- La6RhCo (R-3), (10-10) surface, 9.7 Å film: r2SCAN meta-GGA mean nearest-neighbour distance 2.665 Å, extent of the slab's atomic coordinates along the surface normal 7.729 Å, shortest interatomic contact 2.331 Å
- Ba1 Pd1 Sn3 (I4mm), (1 0 0) face, 7.3 Å film: DFT (PBEsol) γ_surf 0.72 J/m²